crystal	symmetry	case	method	remark	result
amorphous indium gallium oxide with an atomic In:Ga ratio of 2:1	-	O atom (bonded to 1 In and 2 Ga; 1.53 Å from the defect) at an O vacancy with one H 4.4 Å away (charge +1; as H on metal; the missing O was bonded to 1 In and 2 Ga; the metals nearest to the vacant site are Ga at 2.1 Å, Ga at 2.5 Å, In at 2.7 Å, In at 3.1 Å and Ga at 3.2 Å)	r²SCAN	such values missed their lab check; a learned potential made the glass; the sign means little, as η is near 1	quadrupole coupling C_Q of ¹⁷O -5.00 MHz; field-gradient asymmetry η 0.94
amorphous indium zinc oxide with an atomic In:Zn ratio of 2:1	-	O atom (bonded to 2 In and 2 Zn; 3.75 Å from the defect) at an O vacancy holding two H (charge +2; as one H on metal and a hydroxyl; the missing O was bonded to 4 In; nearest metals In at 1.9 Å, In at 2.0 Å, In at 2.4 Å, In at 2.6 Å and In at 3.3 Å)	LAK on r²SCAN geometries	such values missed their lab check; a learned potential made the glass; includes a lasting rearrangement of the glass; the sign means little, as η is near 1	quadrupole coupling C_Q of ¹⁷O -3.97 MHz
excess Ir atom in non-crystalline Ta2O5	-	mean over cells' lowest sites	PBEsol on r²SCAN geometries	not checked against measurements; a learned potential made the glass	transition level above valence band (+3/+1) 1.68 eV; transition level above valence band (+1/-1) 2.38 eV
MgO (magnesium oxide)	-	Au_Mg, charge +1, spin 1, about Oh symmetry, nucleus: Mg with 6 O at 2.07 to 2.14 Å, 3.02 Å from the atom with the most spin, mean of 12 alike	HSE	the isotropic part lacks core polarization	isotropic ²⁵Mg hyperfine coupling a 0.47 MHz; axial ²⁵Mg hyperfine coupling b (A∥ = a + 2b) -0.09 MHz
AlN (aluminum nitride)	-	Si_Al-Hf_Al, in its lowest form at each charge	DD-r²SCAN	its two charges lie on unlike sites or axes; not checked against measurements	transition level above valence band (0/-1) 5.47 eV; pressure coefficient of the transition level's height above the valence band (0/-1) 28 meV/GPa; pressure coefficient of the transition level's depth below the conduction band (0/-1) 16 meV/GPa
amorphous phase of Ga2O3	-	one triplet O2 molecule, at one cell's bottleneck, in a ring of 5 Ga and 5 O atoms, centred 1.44 Å from the nearest atom of the undisturbed glass, closest contact O to Ga 2.17 Å	r²SCAN+rVV10	a learned potential made the glass; bonds of the glass change; the search can miss sites where the gas takes an electron or reacts; the gas is partly an ion, which semilocal DFT favours	length of the hop over the barrier 3.1 Å; largest net move of an atom of the glass in the hop over the barrier 1.1 Å; barrier of that single hop from its shallower side (at coarser settings) 0.22 eV; barrier of that single hop from its deeper side (at coarser settings) 1.47 eV
diffusion of the interstitial N along the (112)[1-10] symmetric tilt grain boundary in C11b MoSi2	-	-	r²SCAN	not checked against measurements	migration barrier (along [1-10]) 0.83 eV; migration barrier (along [11-1]) 1.19 eV; migration barrier in the easiest direction minus the bulk's -0.13 eV; migration barrier in the easiest direction minus the bulk's, plus the segregation energy -1.68 eV
amorphous Ga-Zn oxide (Ga:Zn = 1:1)	-	O atom (neighbours Ga at 1.87 Å (which has 4 O), Zn at 1.97 Å (4 O), Zn at 2.05 Å (4 O), Zn at 2.07 Å (4 O)), defect-free, quenched sample 7, 1 eV broadening, energy scale calibrated to ZnO's measured peak	r²SCAN with half a core hole	not checked against measurements; a learned potential made the glass	peak cross-section of the O K-edge absorption (the only peak) 1.59 Mb
GaN (gallium nitride)	-	Mo_Ga, charge +1, spin 1, about C3v symmetry, nucleus: Ga with 4 N at 1.93 to 1.98 Å, 3.24 Å from the atom with the most spin, mean of 6 alike	HSE	-	quadrupole coupling eQVzz/h of ⁶⁹Ga 13.6 MHz; field-gradient asymmetry η 0.43; net spin on the atom (in its Voronoi cell) 0.012 electrons; net s spin on the atom (in its PAW sphere) 0.004 electrons; net p spin on the atom (in its PAW sphere) 0.008 electrons; net d spin on the atom (in its PAW sphere) 0.001 electrons
Si3H8(ads) → SiH3SiH2(ads) + SiH3(ads) on Si-terminated WSi2(112) (tetragonal phase) precovered with 14.5×10¹⁴ Si atoms/cm²	-	1.24 nm² cell	rev-vdW-DF2	the layer rearranges into a lower form than its reference; the search may have missed a lower arrangement of the layer	Si-Si distance in the transition state (breaking bond) 2.54 Å; magnitude of the transition state's imaginary frequency (rigid slab) 153 cm-1; net Bader charge on the adsorbate in the transition state 0.04 e; zero-point correction to the forward barrier -0.02 eV
the reaction Ir(cod)(Cp)* + H* → Ir(cod)* + CpH* on Ir(100)	-	cod: 1,5-cyclooctadiene	harmonic transition-state theory on optB88-vdW//rev-vdW-DF2	the same calculation in rev-vdW-DF2 missed its lab check on barriers; the path may rise further; only an estimate, as no saddle converged	log10 of the forward rate constant in s⁻¹ (200 °C, per site at unit coverages) 8.1; log10 of the forward rate constant in s⁻¹ (300 °C, per site at unit coverages) 8.8; log10 of the forward rate constant in s⁻¹ (400 °C, per site at unit coverages) 9.3; log10 of the backward rate constant in s⁻¹ (300 °C, per site at unit coverages) -18.1
charge-compensated Lu-doped tetragonal HfO2 (P42/nmc) with Lu on 6.25% of cation sites and vacancies on 1.56% of O sites	-	clamped to the polar phase's (111) plane at -2% biaxial strain, in its own lowest orientation, one quasi-random Hf30Lu2O63 cell	r²SCAN+rVV10	the tetragonal cell is distorted, and is tetragonal only on average	volume per cation site 33.29 Å³; mean in-plane stress (positive if tensile) -1.2 GPa
the gas-phase protolysis HfI4 + (CH3)2NNH2 → Hf(CH3N(CH3)NH)I3 + HI	-	-	ωB97M-V//ωB97X-D3(BJ)	this method missed its lab check on activation energies	transition-state enthalpy at 298 K (relative to the separated reactants, singlet path, step 2 of 2) -9.6 kJ/mol
a single Co adatom on Ta(110) with Ag in a quarter of its top layer	-	-	transition-state theory on r²SCAN+rVV10	not checked against measurements; functionals disagree on its spin; the added element's arrangement is assumed	rate per path of hopping in the easiest direction (25 °C) 0.40 s⁻¹; rate per path of hopping in the easiest direction (100 °C) 150 s⁻¹; rate per path of hopping in the easiest direction (250 °C) 130000 s⁻¹; rate per path of hopping in the easiest direction (400 °C) 5.8e+06 s⁻¹
ZrSiO4	I41/amd	F on O's site next to a vacancy of O, charge 0, spin 1/2, about Cs symmetry, nucleus: Si with 2 O at 1.68 Å, with the most spin	r²SCAN on HSE06 geometries	this charge is never the stable one; the isotropic part lacks core polarization	isotropic ²⁹Si hyperfine coupling a -35.2 MHz; axial ²⁹Si hyperfine coupling b (A∥ = a + 2b) -48.4 MHz
aqueous-phase addition reaction [MoO4]²⁻ + C6H6O → [MoO3(C6H5O)(OH)]²⁻	-	ligand, in any protonation state: phenolate	LC-ωPBE-D3(BJ)/SMD//B3LYP-D4 with no outer waters	not checked against measurements, and ωB97M-V/SMD's mean absolute error on binding constants is 9.3 log units	log10 of the equilibrium constant at 25 °C -8.3
amorphous mixed oxide of indium, gallium and zinc in the atomic proportions 10:1:1	-	In atom (bonded to 5 O; 3.86 Å from the defect) at an O vacancy (charge 0; the missing O was bonded to 4 In; nearest metals In at 1.4 Å, In at 2.1 Å, In at 2.2 Å, In at 2.5 Å and In at 3.8 Å)	r²SCAN	such values missed their lab check, which had only other elements; a learned potential made the glass; it may ionize in a larger cell; the sign means little, as η is near 1	quadrupole coupling C_Q of ¹¹⁵In 251 MHz; field-gradient asymmetry η 0.94
amorphous gallium zinc oxide with an atomic Ga:Zn ratio of 1:2	-	O atom (bonded to 2 Ga and 1 Zn; 2.95 Å from the defect) at an O vacancy with one H 4.0 Å away (charge -1; as H on metal; the missing O was bonded to 1 Ga and 2 Zn; the metals nearest to the vacant site are Zn at 1.4 Å, Zn at 1.7 Å, Ga at 2.1 Å, Ga at 3.1 Å and Zn at 3.2 Å)	r²SCAN	not checked against measurements; a learned potential made the glass; metals trap two of the electrons, and in HSE06 such forms are almost never as stable as charge +1; without the cell's charged background, about 0.2 eV higher per unit of positive charge; with the core hole its sign may differ	initial-state O 1s binding-energy shift (relative to its element's mean in the defect-free film) -0.21 eV; initial-state O 1s binding-energy shift (relative to the same atom without the defect) -0.07 eV
amorphous indium zinc oxide with an atomic In:Zn ratio of 1:1	-	In atom (with a share of the trapped electrons; neighbours O at 2.10, 2.16, 2.24 and 2.61 Å; H at 2.42 Å; nearest metal Zn at 2.63 Å; 1.6 Å from the defect) at an O vacancy with one H 2.0 Å away (charge -1; as H on metal; the missing O was bonded to 1 In and 3 Zn; the metals nearest to the vacant site are In at 1.6 Å, Zn at 1.9 Å, Zn at 2.1 Å, Zn at 2.6 Å and Zn at 3.3 Å)	r²SCAN	a learned potential made the glass; it may ionize in a larger cell; metals trap two of the electrons, and in HSE06 such forms are almost never as stable as charge +1	gain of s electrons in the atom's sphere (relative to the same atom without the defect) 0.12
amorphous SiO2 with 4.1 F per nm²	-	O atom (bonded to C and Hf, and to Si of the surface) of intact adsorbed Hf(OMe)4, coverage 0.69 per nm²	r²SCAN+rVV10	one small patch, and a learned potential made the glass; the surface is metastable, as it has a lower form; at best metastable, as a reacted form is lower	bond length O-C 1.44 Å; bond length O-Hf 2.21 Å; bond length O-Si (to the surface) 1.74 Å; height above the adsorbate-free surface's top heavy atom 0.5 Å
the reaction Ta(CH3O)(NH2)* → Ta(CH3O)* + NH2* on N-terminated ε-TaN(10-11)	-	-	harmonic transition-state theory on rev-vdW-DF2	this method missed its lab check on barriers	log10 of the forward rate constant in s⁻¹ (200 °C) 5.9; log10 of the forward rate constant in s⁻¹ (300 °C) 7.2; log10 of the forward rate constant in s⁻¹ (400 °C) 8.1; log10 of the backward rate constant in s⁻¹ (300 °C, per site at unit coverages) 6.1
the first intermediate in the aqueous cleavage of the Si-O bond of Si(OH)F2-OSiH3 (a cluster model of SiO2) by OH⁻	-	4 further explicit waters, etchant at 1 mol/L, associative path; at this point: adduct	B3LYP-D4/C-PCM	-	Si-O distance (bond to the leaving group) 1.657 Å
a shorted capacitor of wurtzite Al0.67Sc0.33N (0001) between Ti-ended TiN(111) electrodes	-	8 cation planes thick, ordered alloy with zigzag chains of the rarer cation, rock-salt TiN strained to fit the film, single domain, with 1/3 F added for each outermost cation at its top interface, polarized away from the top interface	RPBE on r²SCAN+rVV10 geometries	the same calculation in HSE06 missed its lab check; the electrode is strained by up to 5.6%; an interface reacted; a band edge is near the Fermi level in r2SCAN+rVV10, so carriers may spill into the film	electron barrier (interface that the polarization points away from) 0.20 eV; electron barrier (interface that the polarization points toward) 1.64 eV; hole barrier (interface that the polarization points away from) 2.76 eV; hole barrier (interface that the polarization points toward) 1.32 eV
fluorinated monoclinic HfO2(-111) surface with 18.3 F atoms per nm²	-	one impact of a neutral 5 eV F atom, incident along the normal, aimed at a point 0.1 Å from the highest Hf atom, on a line that passes 0.54 Å from F 1.8 Å above the top and 0.10 Å from Hf at the top, slab at 0 K, depths below the host's highest atom, negative above it	r²SCAN molecular dynamics	the total energy wasn't well conserved; one trajectory, not a mean	gain in potential energy (at 1.3 fs) -0.02 eV; gain in potential energy (at 10.1 fs) -0.07 eV; gain in potential energy (at 19 fs) 0.96 eV; gain in potential energy (at 23.7 fs) 2.34 eV; gain in potential energy (at 35.1 fs) 0.69 eV; gain in potential energy (at 54.6 fs) 2.64 eV